## adsorbate-free bixbyite In$_{2}$O$_{3}$(111), etch step *OH + *OH → *O + H2O(g) (H2O forming from OH and a neighbouring OH; once the site has reacted with 2 HF), 1.78 nm² surface cell
r2SCAN+rVV10 results
O-H distance at the transition state (a bond that the reaction forms): 1.11 Å
scissile O–H bond length in the transition structure: 1.42 angstrom
O-In distance at the transition state (a bond that the reaction breaks, shortest of 3): 2.39 Å
O-In distance at the transition state (a bond that the reaction breaks, longest of 3): 3.84 Å
lower limit on the imaginary-mode frequency ν$_{i}$ at the saddle point: 385 1/cm